{"compound": "Ti-Ir-Pt compound Ti2IrPt", "space_group": "P4/mmm", "method": "r2SCAN", "interband ε2 averaged over 800–2500 nm": 36}
{"compound": "zirconium niobium copper silicide (ZrNbCu2Si4)", "space_group": "P4mm", "method": "r2SCAN", "interband ε2 averaged over 800–2500 nm": 28}
{"compound": "Sr2Cu3SnGe4", "space_group": "P-4m2", "method": "r2SCAN", "interband ε2 averaged over 800–2500 nm": 23}
{"compound": "Zr-Ta-Mo compound ZrTaMo", "space_group": "Imma", "method": "r2SCAN", "interband ε2 averaged over 800–2500 nm": 44}